A surface N atom (bonded to H and 3 Ga; level with the adsorbate-free surface's top heavy atom) beside the adsorbed product of the step N2H4 → NHNH2* + H* (N2H4 dissociates at a bond to H) on pristine GaN (10-10) facet (coverage 1.01 per nm²) was studied in r²SCAN on r²SCAN+rVV10 geometries (remark: the product may have lower forms), where its ground-state QTAIM charge of N equals -1.49 e and its QTAIM charge of N in the presence of the core hole, including the hole's charge equals -1.32 e.